Crystal; Case; Theory; Remark; Electric quadrupole interaction constant C_Q(⁶⁷Zn) [MHz]
amorphous In-Zn-O with In:Zn = 1:3; "Zn atom (bonded to 4 O; 3.54 Å from the defect) at an O vacancy holding one H (charge -1; as H on metal; the missing O was bonded to 1 In and 3 Zn; nearest metals Zn at 1.3 Å, In at 2.0 Å, Zn at 2.1 Å, Zn at 2.3 Å and Zn at 3.1 Å)"; LAK on r2SCAN geometries; "such values missed their lab check; a learned potential made the glass; it may ionize in a larger cell; metals trap two of the electrons, and in HSE06 such forms are almost never as stable as charge +1"; 17.6